Formula	Case	Functional	Remark	Result
gas-phase reaction Al(N(CH3)2)2Cp → AlCp + CH3N(CH3)N(CH3)CH3	-	r²SCAN-D4//PBE0-D3(BJ)	not checked against measurements	reaction enthalpy at 298 K 278.9 kJ/mol
gas-phase reaction Al(C2H5)2(dmap) → Al(dmap) + CH3CH2CH2CH3	dmap: 1-dimethylamino-2-propoxide	ωB97M-V//PBE0-D3(BJ)	not checked against measurements	reaction enthalpy at 298 K 130.8 kJ/mol
gas-phase reaction HfCl4 + H2O → HfCl3(OH) + HCl	-	ωB97M-V//PBE0-D3(BJ)	not checked against measurements	reaction enthalpy at 298 K 9.2 kJ/mol; Gibbs energy of reaction at 298 K and 1 bar 4 kJ/mol; Gibbs energy of reaction at 500 K and 1 bar -1 kJ/mol; Gibbs energy of reaction at 700 K and 1 bar -6 kJ/mol
gas-phase reaction Cd(NEtMe)2 → Cd(NHMe)(NEtMe) + C2H4	-	ωB97M(2)//PBE0-D3(BJ)	not checked against measurements	reaction enthalpy at 298 K 85.7 kJ/mol
gas-phase protolysis Si(CH3)3(N(CH3)2) + HCl → SiCl(CH3)3 + HN(CH3)2	-	CCSD(T)//ωB97X-D3(BJ)	-	reaction enthalpy at 298 K -51.6 kJ/mol
the gas-phase reaction Ga(iPr)3 + H2O → Ga(iPr)2(OH) + C3H8	-	ωB97M(2)//PBE0-D3(BJ)	not checked against measurements	reaction enthalpy at 298 K -98.5 kJ/mol
gas-phase ligand exchange MoH2Cp2 + AlI3 → MoHCp2I + AlHI2	-	PBE0-D3(BJ)//ωB97X-D3(BJ)	not checked against measurements	reaction enthalpy at 298 K 52.1 kJ/mol
gas-phase reaction AlBr3 → AlBr2 + Br	-	PBE0-D3(BJ)	not checked against measurements	reaction enthalpy at 298 K 395.4 kJ/mol; reaction entropy at 298 K and 1 bar 142 J/(mol K)